First-principles data

| Formula | Space group | Case | Functional | Remark | Result |
|---|---|---|---|---|---|
| disilicon dinitride oxide | Cmc2_1, #36 | rhodium substitutional on silicon, sublattice concentration 1/12 | AM05 | - | net magnetic moment of the simulation cell (spin only) 1 Bohr magnetons; maximum atom-resolved spin moment 0.389 Bohr magnetons |
| In2Al4N5As | P3m1 | neutral In vacancy (site 1 of 2), 48-atom cell | DFT (PBEsol) | doubtful: the moment doesn't fit the electron count, so bands are partly filled on this k-mesh | net magnetic moment of the simulation cell (spin only) 0.817 Bohr magnetons; maximum atom-resolved spin moment 0.285 Bohr magnetons |
| tungstenite (tungsten disulphide) | P6_3/mmc, #194 | silver substitutional on tungsten, sublattice concentration 1/8 | r2SCAN+D3(BJ) | doubtful | net magnetic moment of the simulation cell (spin only) 0.271 Bohr magnetons; maximum atom-resolved spin moment 0.040 Bohr magnetons |
| CrNbCN | R3m | Sn substituting for Nb, 1 in 7 | HISS | - | net magnetic moment of the simulation cell (spin only) 15 Bohr magnetons; maximum atom-resolved spin moment 2.592 Bohr magnetons |
| KNa2BiBr6 | R3, #146 | neutral sodium vacancy (site 2 of 2), 30 atoms per supercell | SCAN+rVV10 | - | net magnetic moment of the simulation cell (spin only) 1 Bohr magnetons; maximum atom-resolved spin moment 0.081 Bohr magnetons |
| CoNi2Cu2Al5 | P4mm | Pb substituting for Al (next to 6 Al, 4 Co and 4 Cu), 1 in 20 | DFT (PBEsol) | doubtful | net magnetic moment of the simulation cell (spin only) 2.103 Bohr magnetons |
| ullmannite-type IrSbSe | - | iron substitutional on iridium, sublattice concentration 1/8 | r2SCAN+rVV10 | - | net magnetic moment of the simulation cell (spin only) 1 Bohr magnetons; maximum atom-resolved spin moment 1.542 Bohr magnetons |
| beta-YDS | C2/m, #12 | zinc substitutional on silicon, sublattice concentration 1/6 | DFT (PBEsol) | - | net magnetic moment of the simulation cell (spin only) 2 Bohr magnetons; maximum atom-resolved spin moment 0.364 Bohr magnetons |
| cadmium cyanamide | R-3m, #166 | platinum substitutional on cadmium, sublattice concentration 1/16 | r2SCAN+rVV10 | - | net magnetic moment of the simulation cell (spin only) 2 Bohr magnetons; maximum atom-resolved spin moment 1.171 Bohr magnetons |
| CaB2GeO6 | R-3, #148 | indium substitutional on germanium, sublattice concentration 1/4 | r2SCAN+rVV10 | - | net magnetic moment of the simulation cell (spin only) 1 Bohr magnetons; maximum atom-resolved spin moment 0.068 Bohr magnetons |
| CsVP2S7 | C2, #5 | antimony substitutional on phosphorus, sublattice concentration 1/6 | r2SCAN-L | - | net magnetic moment of the simulation cell (spin only) 4.001 Bohr magnetons; maximum atom-resolved spin moment 1.789 Bohr magnetons |
| Mg2Zn3S4Se | Cm, #8 | neutral zinc vacancy (next to 3 S and 1 Se), 30 atoms per supercell | optB88-vdW | doubtful: the moment doesn't fit the electron count, so bands are partly filled on this k-mesh | net magnetic moment of the simulation cell (spin only) 1.44 Bohr magnetons; maximum atom-resolved spin moment 0.288 Bohr magnetons |
| rutile germanium oxide | - | molybdenum substitutional on germanium, sublattice concentration 1/16 | DFT (r2SCAN) | - | net magnetic moment of the simulation cell (spin only) 2 Bohr magnetons |
| ramsdellite TiO2 | Pnma | As substituting for O (site 1 of 2), 1 in 16 | DFT-LDA | doubtful: the moment doesn't fit the electron count, so bands are partly filled on this k-mesh | net magnetic moment of the simulation cell (spin only) 0.783 Bohr magnetons; maximum atom-resolved spin moment 0.504 Bohr magnetons |
| MnPd14Ga | P4/mmm | Zn substituting for Pd (site 2 of 5), 1 in 28 | HISS | doubtful | net magnetic moment of the simulation cell (spin only) 15.87 Bohr magnetons |
| Bi2Sb2Se3Te3 | - | neutral antisite bismuth on the tellurium sublattice (3-fold site) in a sheet, 20 atoms per supercell | LAK | - | net magnetic moment of the simulation cell (spin only) 1 Bohr magnetons; maximum atom-resolved spin moment 0.322 Bohr magnetons |
| Cs2LiAlCl6 | P-3m1, #164 | tin substitutional on aluminum, with 16.7% tin | DFT (PBEsol) | - | net magnetic moment of the simulation cell (spin only) 1 Bohr magnetons; maximum atom-resolved spin moment 0.282 Bohr magnetons |
| fluorite calcium fluoride | - | copper substitutional on calcium, sublattice concentration 1/8 | LDA+U | doubtful | net magnetic moment of the simulation cell (spin only) 1 Bohr magnetons; maximum atom-resolved spin moment 0.792 Bohr magnetons |
| zirconium vanadate | Pa-3, #205 | tungsten substitutional on vanadium, sublattice concentration 1/8 | SCAN0 | doubtful | net magnetic moment of the simulation cell (spin only) 1 Bohr magnetons |
| BaCuAsS4 | I-4, #82 | neutral arsenic vacancy, 28 atoms per supercell | DFT (PBEsol) | doubtful: the moment doesn't fit the electron count, so bands are partly filled on this k-mesh | net magnetic moment of the simulation cell (spin only) 0.887 Bohr magnetons; maximum atom-resolved spin moment 0.130 Bohr magnetons |
| Te2As2Se | - | scandium substitutional on tellurium in a sheet, sublattice concentration 1/24 | DFT (r2SCAN) | - | net magnetic moment of the simulation cell (spin only) 1 Bohr magnetons; maximum atom-resolved spin moment 0.224 Bohr magnetons |
| wurtzite-derived magnesium germanium nitride | - | bismuth substitutional on magnesium, sublattice concentration 1/8 | PBEsol+D3 | - | net magnetic moment of the simulation cell (spin only) 1 Bohr magnetons; maximum atom-resolved spin moment 0.440 Bohr magnetons |
| M-yttrium tantalate | C2/c, #15 | manganese substitutional on tantalum, sublattice concentration 1/4 | PBEsol+SOC | - | net magnetic moment of the simulation cell (spin only) 1.999 Bohr magnetons; maximum atom-resolved spin moment 1.651 Bohr magnetons; magnitude of the largest atomic orbital magnetic moment 0.027 Bohr magnetons |
| Zr5MnSb3 | P63/mcm | Ti substituting for Zr (8-fold site), 1 in 20 | r2SCAN+rVV10 | doubtful | net magnetic moment of the simulation cell (spin only) 9.687 Bohr magnetons |
| CsGdMnSe3 | Cmcm, #63 | neutral selenium vacancy (next to 2 Mn), 36 atoms per supercell | DFT (PBEsol) | not the ground state | net magnetic moment of the simulation cell (spin only) 70 Bohr magnetons; maximum atom-resolved spin moment 6.993 Bohr magnetons |
| 21R-silicon carbide | - | selenium substitutional on carbon (site 1 of 7), with 14.3% selenium | r2SCAN+rVV10 | doubtful | net magnetic moment of the simulation cell (spin only) 0.247 Bohr magnetons; maximum atom-resolved spin moment 0.132 Bohr magnetons |
| Hf4S5Se3 | P3m1 | neutral Se vacancy (site 1 of 3), 36-atom cell | TASK | - | net magnetic moment of the simulation cell (spin only) 1.935 Bohr magnetons; maximum atom-resolved spin moment 0.439 Bohr magnetons |
| tetragonal AIS | - | rhodium substitutional on silver, sublattice concentration 1/8 | DFT (r2SCAN) | - | net magnetic moment of the simulation cell (spin only) 2.074 Bohr magnetons; maximum atom-resolved spin moment 1.352 Bohr magnetons |
| La2Sn2O7 | Fd-3m | As substituting for O (next to 4 La), 1 in 28 | r2SCAN+D3(BJ)-ATM | - | net magnetic moment of the simulation cell (spin only) 1 Bohr magnetons; maximum atom-resolved spin moment 0.445 Bohr magnetons |
| chalcopyrite ZnGeAs2 | I-42d | Mn substituting for Ge, 1 in 8 | DFT (r2SCAN) | - | net magnetic moment of the simulation cell (spin only) 3.064 Bohr magnetons; maximum atom-resolved spin moment 3.764 Bohr magnetons |
| Cs2Sb | Pnma, #62 | neutral antimony vacancy (11-fold site), 48 atoms per supercell | DFT-LDA | doubtful | net magnetic moment of the simulation cell (spin only) 0.000 Bohr magnetons |
| beta-PbO2 | P42/mnm | Sc substituting for Pb, 1 in 8 | rSCAN | doubtful | net magnetic moment of the simulation cell (spin only) 0.000 Bohr magnetons; maximum atom-resolved spin moment 0.000 Bohr magnetons |